DFT results

[r²SCAN+rVV10] RbPt2IrSe6 (C2/m): ρ = 7.79 g/cm3, energy relative to competing phases = 44 meV atom⁻¹, atomisation energy per atom = 4.24 eV atom⁻¹, electronic density of states at the Fermi level N(EF) = 0.48 per eV per atom
[r2SCAN] melilite-type Pb2ZnSi2O7: ρ = 6.31 g/cm3, energy relative to competing phases = 1 meV atom⁻¹, atomisation energy per atom = 5.28 eV atom⁻¹
[r2SCAN] Li5Mo7N12 (C2/m): ρ = 6.39 g/cm3, atomisation energy per atom = 5.11 eV atom⁻¹, electronic density of states at the Fermi level N(EF) = 0.299 per eV per atom
[r2SCAN] KHg4Ga5Se6S6 (P1): ρ = 5.49 g/cm3, energy relative to competing phases = 34 meV atom⁻¹, atomisation energy per atom = 2.91 eV atom⁻¹
[r²SCAN+D4] Bi2SeS2 (C2/m): ρ = 6.62 g/cm3, energy relative to competing phases = 42 meV atom⁻¹
[r2SCAN] Bi6RuO12 (P-1): ρ = 9.02 g/cm3, energy relative to competing phases = 25 meV atom⁻¹, atomisation energy per atom = 4.06 eV atom⁻¹, electronic density of states at the Fermi level N(EF) = 0.17 per eV per atom
[r2SCAN] Zr24Au10C12PS (P2_1/m): ρ = 9.00 g/cm3, energy relative to competing phases = 80 meV atom⁻¹, atomisation energy per atom = 6.45 eV atom⁻¹, electronic density of states at the Fermi level N(EF) = 0.58 per eV per atom
[PBEsol] Dy2Ge2O7 (dysprosium digermanate) (P4_12_12): ρ = 6.77 g/cm3, energy relative to competing phases = 34 meV atom⁻¹